We ran r²SCAN+rVV10 on the band of the rock of NH2 bonded to two Mo (mixed with the twist of NH2 bonded to two Mo; 2 modes per cell) at the reacting site after the step N2H4 → NH2* + NH2* (N2H4 dissociates at its N-N bond) on clean Mo(110) surface (1.1 nm² cell) (remark: such values missed their lab check in r2SCAN+rVV10; the product may have lower forms) and found that its harmonic wavenumber (intensity-weighted mean) is 620 cm-1 and its harmonic wavenumber with D in place of H is 459 cm-1. We ran HSE06-D3(BJ) on the band of the symmetric C-H stretch of CH3 bonded to Si (3 modes per cell) at the reacting site after the step O-H* + SiMe3(NMe2) → O-SiMe3* + HNMe2 on α-cristobalite SiO2(101) with 4.9 single silanols per nm² (1.6 nm² cell) (remark: such values missed their lab check in r2SCAN+rVV10; the product may have lower forms) and found that its harmonic wavenumber (intensity-weighted mean) is 3031 cm-1. We ran r²SCAN+rVV10 on the band of the Si-H stretch of SiH bonded to two Cl and Si (one mode per cell) at the reacting site after the step SiHCl3(g) → SiHCl2* + Cl* (at two neighbouring top atoms (bare Si and bare Si)) on Si(111) surface with all other sites capped by H (1.2 nm² cell) (remark: the product may have lower forms) and found that its harmonic wavenumber is 2225 cm-1, its anharmonic wavenumber (Morse estimate) is 2146 cm-1 and its harmonic wavenumber with D in place of H is 1601 cm-1. When the band of the bend of OH bonded to Hf and Ru (mixed with the antisymmetric Ru-C stretch of CH bonded to two C and Ru; the lower in wavenumber of 2 such; one mode per cell) at the reacting site after the step O-H* + Ru(EtCp)(dmpd) → O-Ru(EtCp)* + Hdmpd (dmpd = 2,4-dimethylpentadienyl) on hydroxylated (-111)-oriented monoclinic HfO2 surface with 2.3 × 10¹⁴ terminal and 2.3 × 10¹⁴ bridging OH per cm² (1.3 nm² cell) is calculated with rev-vdW-DF2 (remark: such values missed their lab check in r2SCAN+rVV10; the product may have lower forms), the harmonic wavenumber is 380 cm-1. When the band of the symmetric C-H stretch of CH3 bonded to C (one mode per cell) at the reacting site after the step ZnEt2 → ZnEt* + Et* on Ru(0001) covered by a quarter monolayer of hcp-hollow O in a (2×2) structure (1.0 nm² cell) is calculated with DFT-PBEsol (remark: such values missed their lab check in r2SCAN+rVV10; the product may have lower forms), the harmonic wavenumber is 2927 cm-1. When the band of the Si-N stretch of NH2 bonded to Si (mixed with the motion of the slab's own bonds; the higher in wavenumber of 2 such; 2 modes per cell) at the reacting site after the step Ru(chd)(CO)3 → Ru(chd)(CO)2* + CO (chd = 1,3-cyclohexadiene) on β-Si3N4(0001) with 6.0 NH2/nm² and 6.0 NH/nm² (1.5 nm² cell) is calculated with r²SCAN+rVV10 (remark: such values missed their lab check in r2SCAN+rVV10; the product may have lower forms), the harmonic wavenumber (intensity-weighted mean) is 868 cm-1 and the harmonic wavenumber with D in place of H is 825 cm-1. When the band of the Ga-O stretch of OH bonded to Ga (the higher in wavenumber of 2 such; one mode per cell) at the reacting site before the step O-HfCl3* + H2O → O-HfCl2(OH)* + HCl (earlier: HfCl4 binds at O-H and loses Cl as HCl) on InGaZnO4 (amorphous, surface OH: 6.9 nm⁻²) (1.2 nm² cell) is calculated with rev-vdW-DF2 (remark: such values missed their lab check in r2SCAN+rVV10; one small patch, and a learned potential made the glass; other bonds also changed, which the equation doesn't show), the harmonic wavenumber is 647 cm-1.